Calculated properties

We ran r²SCAN+rVV10 on Na2HgPtI6 (P1) and found that its nearest neighbours (Pt–I) is 2.63 Å, its nearest neighbours (Hg–I) is 2.67 Å and its nearest neighbours (Na–I) is 3.11 Å.
We ran hybrid DFT (HSE06) on CrVO3 (P1) and found that its computed least direct gap is 2.47 eV.
When tetragonal La2Ni4GaGe3 (P-4m2) is calculated with DFT (r2SCAN), the mean Bader charge (La) is 1.54 e, the mean Bader charge (Ni) is -0.45 e, the mean Bader charge (Ga) is 0.01 e and the mean Bader charge (Ge) is -0.43 e.
We ran DFT (r2SCAN) on PtCrRhO6 (P-31c) and found that its mean Bader charge (Pt) is 1.72 e, its mean Bader charge (Cr) is 2.01 e, its mean Bader charge (Rh) is 1.69 e and its mean Bader charge (O) is -0.90 e.
When Mg4Pd2InGa (P-6m2) is calculated with DFT (r2SCAN), the resistivity times mean free path along worst axis is 21.2 ×10⁻¹⁶ Ω m².
We ran r²SCAN+rVV10 on K3DyY2Se6 (C2/m) and found that its electron effective mass is 0.53 m_e.
We ran DFT (r2SCAN) on LaCoAg (Pmma) and found that its nearest neighbours (Co–Co) is 2.29 Å, its nearest neighbours (Co–Ag) is 2.67 Å and its nearest neighbours (La–Co) is 2.96 Å.
We ran DFT (r2SCAN) on Ti5MnRu4 (P4/mmm) and found that its states at the Fermi level per eV per atom of its element (Ti 3d) is 0.25, its states at the Fermi level per eV per atom of its element (Mn 3d) is 0.82 and its states at the Fermi level per eV per atom of its element (Ru 4d) is 0.14.
We ran r²SCAN+SOC on orthorhombic V2RuGa (Immm) and found that its magnetic anisotropy constant is 0.37 MJ/m³ and its magnetic anisotropy energy is 0.063 meV per magnetic atom.
We ran r²SCAN+rVV10 on Ba2AsSe5 (Cm) and found that its electrons per atom (filled shells, Ba 5p) is 6.0, its band centre from the Fermi level (filled shells, Ba 5p) is -13.44 eV, its electrons per atom (filled shells, As 4s) is 1.8, its band centre from the Fermi level (filled shells, As 4s) is -11.44 eV, its electrons per atom (filled shells, As 4p) is 3.0 and its electrons per atom (filled shells, Se 4p) is 4.7.
We ran DFT (r2SCAN) on orthorhombic Ta11Ru (Immm) and found that its interband ε2 (3 eV) is 16 and its interband ε2 (5 eV) is 13.
We ran r²SCAN shifted to the HSE06 gap on trigonal YBiTeO6 (P-31c) and found that its refractive index at 589 nm (across c) is 2.18 and its refractive index at 589 nm (along c) is 2.11.
We ran r²SCAN+U on triclinic CoMnB2O5 (P-1) and found that its magnetic moment is 0.0 μB/atom.
We ran r²SCAN+rVV10 on Li6CdI8 (Fm-3m) and found that its electrons per atom (filled shells, Cd 4d) is 10, its band centre from the valence band top (filled shells, Cd 4d) is -7.59 eV, its electrons per atom (filled shells, I 5p) is 5.6 and its band centre from the valence band top (filled shells, I 5p) is -1.41 eV.
We ran DFT (r2SCAN) on rhombohedral Sr3SeO6 (R-3) and found that its gap slope with pressure is 76.8 meV/GPa, its computed gap slope with log volume is -8.89 eV, its computed least direct gap slope with log volume is -5.88 eV and its hydrostatic bulk modulus is 116 GPa.
We ran DFT (r2SCAN) on rhombohedral AgVCl6 (R-3) and found that its nearest neighbours (V–Cl) is 2.27 Å and its nearest neighbours (Ag–Cl) is 2.67 Å.
When Sb(SH)S (Pnma) is calculated with r²SCAN+rVV10, the energy above hull is 0.0 meV/atom, the cohesive energy is 3.10 eV/atom, the density is 3.84 g/cm³ and the formation energy with spin-orbit coupling is -0.272 eV/atom.
We ran DFT (r2SCAN) on Ni6GaSe2 (I4mm) and found that its plasma frequency is 2.37 eV, its rms Fermi velocity is 2.34 ×10⁵ m/s, its resistivity times mean free path is 22.7 ×10⁻¹⁶ Ω m², its lowest plasma frequency is 1.85 eV, its highest plasma frequency is 2.60 eV and its resistivity times mean free path along best axis is 18.5 ×10⁻¹⁶ Ω m².
We ran DFT (r2SCAN) on tetragonal Ni2RuPt (P4/mmm) and found that its electrons per atom (filled shells, Ni 3d) is 8.8, its band centre from the Fermi level (filled shells, Ni 3d) is -1.99 eV, its electrons per atom (filled shells, Ru 4d) is 7.2, its band centre from the Fermi level (filled shells, Ru 4d) is -3.29 eV, its electrons per atom (filled shells, Pt 5d) is 9.0 and its band centre from the Fermi level (filled shells, Pt 5d) is -3.74 eV.
We ran DFT (r2SCAN) on Sr2Ni2Ir (C2/c) and found that its colour CIELAB (L*) is 74, its colour CIELAB (a*) is 2, its colour CIELAB (b*) is 0.00 and its colour CIELAB (C*) is 2.
We ran hybrid DFT (HSE06) on RbEuMo2O8 (P4/nnc) and found that its computed band gap is 3.1 eV.
We ran r²SCAN+rVV10 shifted to the HSE06 gap on monoclinic C3H6NNaO4 (P21/c) and found that its refractive index at long wavelengths is 1.65, its electronic permittivity is 2.72, its refractive index at 589 nm is 1.67, its birefringence at long wavelengths is 0.316, its birefringence at 589 nm is 0.353 and its Abbe number is 33.
When SrFeIrO6 (P312) is calculated with hybrid DFT (HSE06), the computed least direct gap is 1.84 eV.
When rhombohedral Ca3RhZn8 (R3m) is calculated with DFT (r2SCAN), the nearest neighbours (Zn–Zn) is 2.56 Å, the nearest neighbours (Ca–Zn) is 2.94 Å and the nearest neighbours (Rh–Zn) is 2.94 Å.
When orthorhombic C5H2S4 (P212121) is calculated with r²SCAN+rVV10 shifted to the HSE06 gap, the refractive index at 589 nm (along a) is 1.87, the refractive index at 589 nm (along b) is 2.93 and the refractive index at 589 nm (along c) is 2.24.
We ran r²SCAN+rVV10 on K3PbIn3Br8 (R-3m) and found that its volume is 37 Å³/atom.
We ran r²SCAN+rVV10 on triclinic C10H5ClO3 (P-1) and found that its mean Bader charge (C) is 0.31 e, its mean Bader charge (H) is 0.13 e, its mean Bader charge (O) is -1.19 e and its mean Bader charge (Cl) is -0.25 e.
We ran r²SCAN+rVV10 shifted to the HSE06 gap on CsSrP (P4/nmm) and found that its refractive index at long wavelengths is 2.35, its electronic permittivity is 5.52, its refractive index at 589 nm is 2.70, its birefringence at long wavelengths is 0.025, its birefringence at 589 nm is 0.011 and its onset of direct absorption at 1 per μm is 2.17 eV.
We ran r²SCAN+U shifted to the HSE06 gap on triclinic BaLaNiNbO6 (P1) and found that its refractive index at long wavelengths is 2.17, its electronic permittivity is 4.71, its refractive index at 589 nm is 2.23, its birefringence at long wavelengths is 0.029, its birefringence at 589 nm is 0.030 and its Abbe number is 29.
When orthorhombic CaZn2(O2)(PO4)2 (Pbcn) is calculated with hybrid DFT (HSE06), the computed band gap is 3.4 eV.
When monoclinic TlCuF2 (P21/m) is calculated with hybrid DFT (HSE06), the computed least direct gap is 3.44 eV, the computed band gap with spin-orbit coupling is 3.23 eV and the computed least direct gap with spin-orbit coupling is 3.35 eV.
We ran DFT (r2SCAN) on rhombohedral Pr2Rh3Si (R-3m) and found that its colour CIELAB (L*) is 79, its colour CIELAB (a*) is 1, its colour CIELAB (b*) is 3 and its colour CIELAB (C*) is 3.